Calculated properties

ωB97M-V/SMD//B3LYP-D4 predicts that aqueous hydrolysis of the Si–O bond in the Hf silicate model cluster SiF3-OHf(OH)3 with the assistance of H3PO4 (3 additional explicit H₂O, etchant at 1 mol L⁻¹, associative reaction path) (remark: this method missed its lab check; includes the metal's uptake of water; the metal may hold too few waters; forms with a further bridge, which can be much lower, were left out) has a ΔG(INT4) vs. separated reactants (adduct, 25 °C) of -27.3 kJ mol⁻¹, a G_rel of the 5th TS (Si-O bond scission, T = 25 °C, referenced to separated reactants) of -19.9 kJ mol⁻¹ and a G_rel of the product complex (25 °C, reference: infinitely separated reactants) of -55.0 kJ mol⁻¹.
ωB97M-V/SMD//B3LYP-D4 predicts that the aqueous oxidation of the Ge-Sn bond of GeF3-SnH3 (a cluster model of GeSn) by HO2⁻ (3 further explicit waters, etchant at 1 mol/L, multistep oxidation) (remark: this method missed its lab check) has a Gibbs energy of the fourth intermediate relative to the separated reactants (with the bond broken and nothing in its place, 25 °C) of -49.3 kJ/mol and a G_rel of the product complex (25 °C, reference: infinitely separated reactants) of -419.9 kJ mol⁻¹.
r2SCAN-D4/SMD//B3LYP-D4 predicts that the GeF3-NHGe(OH)3 + HF reaction in water (Ge–N cleavage, cluster model of an oxidized Ge nitride surface) (3 additional explicit H₂O, etchant at 1 mol L⁻¹, associative reaction path) (remark: this method missed its lab check) has a ΔG(INT4) vs. separated reactants (adduct, 25 °C) of -79.7 kJ mol⁻¹, a G_rel of the 5th TS (Ge-N bond scission, T = 25 °C, referenced to separated reactants) of -34.2 kJ mol⁻¹ and a G_rel of the product complex (25 °C, reference: infinitely separated reactants) of -76.6 kJ mol⁻¹.
ωB97M-V/C-PCM//B3LYP-D4 predicts that the breaking of the Si-N bond by OH⁻(aq) in SiN_x modeled as the cluster Si(NH2)2(OH)-NHSiH3 (4 additional explicit H₂O, etchant at 1 mol L⁻¹, associative reaction path) (remark: this method missed its lab check) has a ΔG(INT4) vs. separated reactants (adduct, 25 °C) of 40.2 kJ mol⁻¹, a free energy of intermediate 5 (adduct) at 25 °C with respect to the separated reactants of 45.6 kJ mol⁻¹, a G_rel of the 6th TS (Si–N bond scission, T = 25 °C, zero at separated reactants) of 45.5 kJ mol⁻¹ and a G_rel of the product complex (25 °C, reference: infinitely separated reactants) of -23.8 kJ mol⁻¹.
PBE0-D3(BJ)/SMD//B3LYP-D4 gives the aqueous cleavage of the Si-Si bond of SiF3-SiF3 (a cluster model of silicon) by F⁻ (3 further explicit waters, etchant at 1 mol/L, associative path) (remark: this method missed its lab check) a relative Gibbs energy of intermediate 4 with respect to the separated reactants, with the bond broken and a new group attached to the center, at 25 °C of -23.8 kJ mol⁻¹ and a G_rel of the product complex (25 °C, reference: infinitely separated reactants) of -144.0 kJ mol⁻¹.